First-principles data

Q: What does ωB97M-V/SMD//B3LYP-D4 with no outer waters give for the [VO(H2O2)(O2)2]⁻ anion in water (roughly pentagonal pyramidal, singlet, ligand bound by 4 O and 1 OH, protonated at O and coordinated O; ligand, in any protonation state: peroxide)?
A: The HOMO eigenvalue is -9.058 eV, the lowest virtual orbital energy ε_L (possibly a diffuse state) is 0.555 eV, the implicit-solvent free energy of solvation is -296.4 kJ mol⁻¹ and the electric dipole moment with respect to the center of mass is 7.82 D.